[transition-state theory with Eckart tunneling on PW6B95-D3(BJ)//ωB97X-D3(BJ)] the gas-phase protolysis TiBr4 + N2H4 → Ti(NH2NH)Br3 + HBr (remark: the same calculation in ωB97M-V missed its lab check on rates; one step's saddle wasn't found in DFT): log10 k_HPL at 100 °C (k in cm³/molecule/s) = -13.5, log10 k_HPL at 200 °C (k in cm³/molecule/s) = -13.6, log10 k_HPL at 300 °C (k in cm³/molecule/s) = -13.6, log10 k_HPL at 400 °C (k in cm³/molecule/s) = -13.6